First-principles data

[PBEsol] perfect crystal of C11b MoSi2, stretched perpendicular to the (101) plane at 0 K, zero lateral and shear strain, smallest unit cell, which cannot slip, positive values tensile: normal stress σ_n (ε = 18%) = 41.6 GPa, normal stress σ_n (ε = 21%) = 42.6 GPa, normal stress σ_n (ε = 22.5%) = 42.7 GPa, normal stress σ_n (ε = 23.25%) = 42.6 GPa, normal stress σ_n (ε = 24%) = 42.5 GPa, normal stress σ_n (ε = 27%) = 41.9 GPa
[r²SCAN + transition-state theory with a kT/h prefactor] Si₂Ge-back-bonded Ge dangling bond near the interface of SiO2 with strain-free Si0.25Ge0.75(001), 0.9 Å into the Si0.25Ge0.75 from interface 1, total charge 0, reaction: Ge-H + H2O → Ge-OH + H2 (remark: one path at one site in one model; an end point may not be fully relaxed; the products have a lower arrangement; not checked against measurements): base-10 logarithm of the reverse rate constant (s⁻¹) including zero-point energy at 125 °C = 0.5, base-10 logarithm of the reverse rate constant (s⁻¹) including zero-point energy at 400 °C = 5.8